Simulation summary

We ran harmonic transition-state theory on optB88-vdW//rev-vdW-DF2 on the reaction Mo((CH3)3CN)2(N(CH3)2)2(NH)* + H* → Mo((CH3)3CN)2(N(CH3)2)(NH)* + HN(CH3)2* on Mo/N-terminated β-Mo2N(001) (remark: the same calculation in rev-vdW-DF2 missed its lab check on barriers) and found that its base-10 logarithm of the per-site forward rate constant in s⁻¹ at 200 °C and unit coverages is -4.3, its base-10 logarithm of the per-site forward rate constant in s⁻¹ at 300 °C and unit coverages is -1.1 and its base-10 logarithm of the per-site forward rate constant in s⁻¹ at 400 °C and unit coverages is 1.1. We ran harmonic transition-state theory on r2SCAN+rVV10//rev-vdW-DF2 on decomposition of adsorbed SiClCH3 to adsorbed CH3 and adsorbed SiCl on the Mo(110) surface (remark: the same calculation in rev-vdW-DF2 missed its lab check on barriers) and found that its log10 of the forward rate constant in s⁻¹ at 200 °C is 9.8, its log10 of the forward rate constant in s⁻¹ at 300 °C is 10.3, its log10 of the forward rate constant in s⁻¹ at 400 °C is 10.6 and its log10 k$_{b}$ (s⁻¹ per site, unit coverages) at 300 °C is 2.1.